Computed values

Formula  Space group  System  Theory  Remark  Magnetization M [μB per atom]
Pd6NiBi  P4/mmm  -  MS-B86bl  -  0.18
Sb4MnSe8  R-3m, No. 166  +2.4% biaxial strain in the (0001) plane  DFT (PBEsol)  -  0.29
LaFe  Cmcm, No. 63  -  DFT (PBEsol)  doubtful: it relaxed to a cell whose proportions differ from the given one's by over 8%  0.48
U2Ni2In  P4/mbm  +2.4% biaxial strain in the (001) plane  TASK  -  0.87
CeAu2Ga2  I4/mmm, No. 139  -  hybrid DFT (HSE06)  -  0.20
CeReIn5  P4/mmm, No. 123  -  r2SCAN+SOC  -  0.14
SrCu3Ge4O12  Im-3, No. 204  -1% biaxial strain in the (001) plane  DFT (r2SCAN)  -  0.15
FrCrF6  R-3m, No. 166  spins alternating (10-11) planes  hybrid DFT (HSE06)  -  0.00